crystal & symmetry & method & remark & result \\
\hline
ordered GaP$_{0.75}$As$_{0.25}$ & P3m1 & PBEsol+D3(BJ) & - & frequency of the lowest Γ-point optical mode (negative values denote imaginary frequencies) 53.08 cm-1 \\
SrCa$_2$S$_3$ & P$\bar{3}$m1 & PET-OMat-S+D3(BJ) (machine-learned potential) & without LO-TO splitting & highest phonon wavenumber at q = 0 (without LO–TO splitting) 312 cm-1 \\